Within r2SCAN, O interstitial in low-density amorphous InGaZnO<sub>4</sub> (5.24 g/cm³) (at a site where it rests at charge 0 as a peroxide ion, with O bonded to Zn at 1.96 Å, Zn at 2.10 Å, In at 2.23 Å, and O bonded to Zn at 2.01 Å, In at 2.32 Å) (remark: a learned potential made the glass; not checked against measurements, and a related check on crystals missed; the RPA puts such levels lower in energy; one site in one model) is found to have a (2-/0) level's depth below the conduction band minimum of 0.86 eV.